First-principles data

r²SCAN run on vanadium aluminum carbide (V2AlC) in P6_3/mmc, no. 194, zinc substitutional on vanadium finished: local magnetic moment on Zn = 0 Bohr magnetons, V_rel = 2.7 Å³, nearest Zn–C separation = 2.17 Å, nearest Zn–Al separation = 2.64 Å